Simulation summary

Formula & Symmetry & Method & Remark & Result \\
\hline
tetragonal iron indium nitride Fe7InN2 & P4/mmm & PBEsol & - & density 8.240 g/cm³; mean distance to the nearest neighbour 2.026 Å; lattice constant a 3.807 Å; lattice constant c 7.422 Å; mean distance from the Fe site to its first shell of neighbours 2.243 Å \\
TaRh2Al5 & Cm & TM & - & density of states within about 0.2 eV of the Fermi level 0.333 states/eV per atom \\
triclinic C12H18Cd2Cl4N6Se2 & P-1 & rVV10 & doubtful & mean electron mass 2.88 m_e \\
Zn8Se3Te5 & P3m1 & PBEsol & - & volume 26 Å³/atom \\